DFT results

a-Ti0.50Si0.50/Si interface model 22 with Se_Si in plane 3 (site 1, 4 Si in the first shell) by PET-MAD (a learned potential, unrelaxed) => energy change on segregation from the bulk -0.453 eV
Σ27(115) rhodium grain boundary with one phosphorus atom occupying interstice 1 and another occupying interstice 2 by PET-MAD (a learned potential) => energy of segregation per defect -1.61 eV, GB energy -1.48 J/m^2, excess free volume 1.32 Å